DFT results

compound & space group & case & method & E$_f$ [eV] \\
\hline
argentous fluoride & P6$_3$/mmc & neutral silver vacancy (V$_\text{Ag}$), 36-atom cell, F-rich & PET-MAD-S 1.6 (machine-learned potential) & -1.66 \\